Computed values

| formula | system | method | adsorption-induced deformation energy of the surface [eV] | deformation energy of the adsorbate [eV] | adsorbate-slab interaction energy, excluding deformation energies [eV] | E_ads,nl (nonlocal dispersion part of the adsorption energy) [eV] |
|---|---|---|---|---|---|---|
| Te(tBu)2 adsorbed on α-cristobalite SiO2(101) with 4.9 single silanols per nm² | coverage 0.61 per nm², intact | r²SCAN+rVV10 | 0.17 | 0.01 | -1.01 | -0.42 |
| AlMe2Cl adsorbed on hydroxylated α-Al2O3(0001), with 15.3 bridging OH per nm² | undissociated, 0.73 molecules/nm² | r²SCAN+rVV10 | 0.55 | 0.86 | -3.43 | -0.39 |